Crystal; Functional; Remark; Thermodynamic threshold (T = 0 K) [eV]
electron-induced heterolytic cleavage WH2Cl3 → WH2Cl2⁺ + Cl⁻ in the gas phase; ωB97M-V//ωB97X-D3(BJ); "not checked against measurements; a structure keeps a stray imaginary mode"; 8.14